| formula | space group | system | functional | N Bader charge (one atom, 1.0 Å from the defect center) [e] | N Bader charge averaged over 2 atoms located 2.3 Å from the center of the defect [e] | N Bader charge averaged over 2 atoms located 2.6 Å from the center of the defect [e] | Ga Bader charge (one atom, 2.7 Å from the defect center) [e] | N Bader charge (one atom, 3.0 Å from the defect center) [e] | Ga Bader charge averaged over 2 atoms located 3.5 Å from the center of the defect [e] |
|---|---|---|---|---|---|---|---|---|---|
| wurtzite GaN | P63mc | B on Ga's site next to Sn on Ga's site, charge +1 | r2SCAN | -1.68 | -1.73 | -1.60 | 1.60 | -1.74 | 1.61 |